{"compound": "OsSe2", "space_group": "Pa-3", "system": "(001) surface, 8.9 Å film", "method": "PBEsol", "valence band maximum below the vacuum level [eV]": 4.8}